Q: What does PBE give for Fe₆GaSn (Fm3̄m)?
A: The formation energy is 0.0 eV per atom.